Si36O75H6 model of amorphous SiO2 with a 1:6 OH-to-Si ratio, reaction Si-OH + CH3OH → Si-OCH3 + H2O of one molecule with one Si-OH bond, at one 1.61 Å bond picked for a low transition state, with the attacked Si bonded to 4 O, and the leaving O to 1 H and 1 Si at an angle of 120° to the bond, with the molecule beside it, before it reacts by r2SCAN+rVV10 (remark: the glass is a bond-switching model) -> Bader charge of the attacked Si 3.26 e, Bader charge of the leaving O -1.51 e, Bader charge of the molecule's O -1.19 e, Bader charge of the transferred H 0.63 e